Calculated properties

Within ωB97M-V/C-PCM//B3LYP-D4, aqueous-phase scission of the Si-N linkage of the cluster Si(NH₂)(OH)₂-N(SiH₃)₂ (model for Si3N4) by HO₂⁻, keeping the anion's O-O bond unbroken (3 further explicit waters, etchant at 1 mol/L, associative path) (remark: this method missed its lab check; the change with temperature is unreliable; ωB97M-V's Si-N barriers are far below those from measured etch rates) is found to have a log10 of the reaction rate per bond in 1/s from the Eyring equation at 80 °C with 1 M etchant of 2.7. initially clean Ge(100)-p(2×2) with buckled dimers after adsorption of 7.8 I atoms per nm² (1.28 nm² cell) was studied in RPBE//r2SCAN+rVV10 (remark: a rebuilt layer, which a real surface needn't reach; r2SCAN+rVV10 missed its lab check on level shifts), where its E_vac(modified) − E_vac(unmodified), each relative to the potential deep in the slab equals 0.90 eV.